wurtzite CuI
functional: r2SCAN meta-GGA
r2SCAN gap without SOC: 1.78 eV
experiment: CuI (sphalerite, F-43m): band gap = 2.95 eV (298 K, direct)

Hf2SbTe2 in P2_1/m
functional: r²SCAN+rVV10
average interband ε₂ between 800 and 2500 nm: 16

Ba2Zr3S8 in C2/m
functional: r²SCAN+rVV10
energy offset between the first and second valence bands: 0.10 eV

Fe3Pd in P4/mmm
functional: r2SCAN meta-GGA
iron 3d density of states at the Fermi energy per eV per iron atom: 0.70
palladium 4d density of states at the Fermi energy per eV per palladium atom: 0.40

Ti2Nb6Pt in C2/m
functional: r2SCAN meta-GGA
volume-normalized absorption cross section of a small nanosphere in water (400–700 nm): 12 μm²/μm³
volume-normalized absorption cross section of a small nanosphere in water (700–1350 nm): 3.1 μm²/μm³

C6H16Br4Cu2N2 in P21/c
functional: HSE06 hybrid DFT
calculated band gap: 4.00 eV

Rb2CdZnCl6 in R-3
functional: r²SCAN+rVV10
V/N: 25.5 Å3/atom

RhGaAl4 in I4_1/amd
functional: r2SCAN meta-GGA
unscreened Drude ħω_p: 5.63 eV
minimum Drude plasma frequency over polarization directions: 5.49 eV
position of the lowest plasmon resonance: 16.10 eV
quasi-static Q_LSPR (−ε_1/ε_2) at 633 nm: 0.01
α_s (opaque sample): 36 %
T_lum (film thickness 10 nm): 33 %

ZrTeS in C2/m
functional: HSE06 hybrid DFT
calculated band gap: 0.25 eV

C18H20N8NiO2 in P-1
functional: r²SCAN+rVV10 shifted to the HSE06 gap
RI (long-wavelength limit): 1.73
electronic part of the relative permittivity (ε_el): 3.00
RI at 589 nm: 1.76
optical anisotropy Δn in the long-wavelength limit: 0.241
refractive-index anisotropy at 589 nm: 0.264
Abbe no.: 32

Zr3Au4Al2 in C2/m
functional: r2SCAN meta-GGA
formation energy per atom: -0.65 eV/atom

AgTi2(PO4)3 in R-3c
functional: r²SCAN shifted to the HSE06 gap
RI (long-wavelength limit): 1.86
electronic part of the relative permittivity (ε_el): 3.44
RI at 589 nm: 1.91
optical anisotropy Δn in the long-wavelength limit: 0.047
refractive-index anisotropy at 589 nm: 0.057
Abbe no.: 21

Li2CeAcSe4 in P2/m
functional: r²SCAN+rVV10 shifted to the HSE06 gap
refractive index n at 589 nm for polarisation normal to (100): 2.31
real part of the refractive index for E ∥ b at 589 nm: 2.39
refractive index along the c axis at 589 nm: 2.39

TiCo4Si2 in P42/mnm
functional: r2SCAN meta-GGA
L*: 82
CIE a*: -3
CIE b*: 5
CIELAB chroma: 6

Sr2Ag3In2 in Cmcm
functional: r2SCAN meta-GGA
width of the hyperbolic frequency range: 0.00 eV
average interband ε₂ between 800 and 2500 nm: 36

ordered Ba0.5Sr0.5Pd in Amm2
functional: r2SCAN meta-GGA
V/N: 28.9 Å3/atom

LaIrSi in P4/nmm
functional: r2SCAN meta-GGA
m_n* parallel to the (001) plane: 0.61 m₀
m_e*[001]: 0.39 m₀

CsHgNiCl6 in C2
functional: r²SCAN+U+rVV10
absolute value of the spin moment μ_S at the Ni site (SOC included): 1.63 μ_B

Ba5RhI5 in C2/m
functional: r²SCAN+rVV10
density of states at the Fermi energy including spin-orbit interaction: 0.32 per eV per atom

La6Sn2N in Fm-3m
functional: r2SCAN meta-GGA
calculated energy gap including spin-orbit interaction: 0.00 eV

Ag12Zn2Ga5 in C2/m
functional: r2SCAN meta-GGA
Ag–Zn nearest-neighbor distance: 2.62 Å
Ag–Ga nearest-neighbor distance: 2.65 Å

Sc4Pd5Au in C2/m
functional: r2SCAN meta-GGA
Drude plasma frequency: 4.07 eV
square root of the mean-square Fermi velocity: 4.25 ×10⁵ m/s
λ × ρ_0: 14.3 ×10⁻¹⁶ Ω m²
ω_p,min: 3.53 eV
Drude plasma energy (maximum over directions): 4.40 eV
product of bulk resistivity and mean free path (ρ_0λ) along the optimal axis: 12.3 ×10⁻¹⁶ Ω m²

CaPt5Si2 in Immm
functional: r2SCAN meta-GGA
elastic constant C11: 233 GPa
elastic constant C12: 124 GPa
elastic constant C13: 131 GPa
elastic constant C22: 362 GPa
elastic constant C23: 140 GPa
elastic constant C33: 229 GPa

Ni3As2 in Ibam
functional: r2SCAN meta-GGA
width of the hyperbolic frequency range: 0.00 eV
average interband ε₂ between 800 and 2500 nm: 44

Y2Cu7In3 in P2/m
functional: r2SCAN meta-GGA
average QTAIM atomic volume of Y: 16.6 Å^3
average QTAIM atomic volume of Cu: 15.4 Å^3
average QTAIM atomic volume of In: 21.9 Å^3

ScFeZn4 in F-43m
functional: r2SCAN meta-GGA
interband ε_2 at 3 eV: 16
interband ε_2 at 5 eV: 11

Ru5Pt4 in I4/mmm
functional: r2SCAN meta-GGA
average QTAIM charge of Ru: 0.29 e
average QTAIM charge of Pt: -0.36 e

Rb3NiO3 in Cmcm
functional: r²SCAN+U
largest sphere-integrated spin magnetisation: 1.72 μ_B

FeNi8B2 in C2/m
functional: r2SCAN meta-GGA
ρλ along the worst axis: 18.9 ×10⁻¹⁶ Ω m²

Sr2CuZn2 in C2/m
functional: r2SCAN meta-GGA
N(E_F): 0.58 per eV per atom

Ti4CoPd3 in P4/mmm
functional: r2SCAN meta-GGA
log-log slope of magnetic moment versus volume: 1.54
bulk modulus B: 157 GPa

Hf5CuSb3 in P6_3/mcm
functional: r2SCAN meta-GGA
Re(ε) at 633 nm: 5.1
imaginary part of the relative permittivity at 633 nm: 21